Within r2SCAN+rVV10, tetrakis(dimethylamido)hafnium adsorbed on a full inhibitor layer of 1-octanethiol (bound by OctSH + OH* → C8H17S* + H2O; 4.2 per nm²) on amorphous HfO2 with 6.7 OH per 100 Å² of surface (1.19 nm² surface unit cell) (remark: one patch of a glass that a learned potential made) is found to have a minimum Hf(molecule)–H(inhibitor) distance of 3.16 angstrom, a z-position of the precursor Hf relative to the top heavy atom of the undisturbed layer of 2.3 angstrom and a q_Bader of the adsorbed molecule of 0.01 e. The reaction C5H13O3Si* + H2 → C5H14O3Si + H* at a full inhibitor layer of trimethoxy(propyl)silane (bound by Si(nPr)(OMe)3 + H* → SiC5H13O2* + CH4O; 1.8 per nm²) on TiN(111) + 1 ML O (next-layer N sites) + 1/3 ML H (on O) (in-plane cell area 1.62 nm², pressure of the gas 10 Pa) was studied in transition-state theory on r2SCAN+rVV10 (remark: this method missed its lab check on layers' densities and losses), where its log10(r_net / s⁻¹) per site at 150 °C, competing reactions neglected equals -26.8, its log10(r_net / s⁻¹) per site at 250 °C, competing reactions neglected equals -21.2, its log10(r_net / s⁻¹) per site at 350 °C, competing reactions neglected equals -17.3 and its log10(r_net / s⁻¹) per site at 450 °C, competing reactions neglected equals -14.6. Tricarbonyl(trimethylenemethane)ruthenium adsorbed on α-cristobalite SiO2(101) with 4.9 single silanols per nm² (1.63 nm² cell) was studied in r2SCAN+rVV10, where its d_min(O_molecule–H_surface) equals 2.05 angstrom and its q_Bader of the adsorbed molecule equals 0.04 e.